DFT results

cubic BP in F-43m, APB on (112), periodic supercell of length 30 Å holding two distinct boundaries
functional: TASK on r²SCAN geometries
remark: not checked against measurements
calculated band gap narrowing: 0.555 eV
valence band edge relative to the perfect crystal's: 0.201 eV
conduction band edge relative to the perfect crystal's: -0.354 eV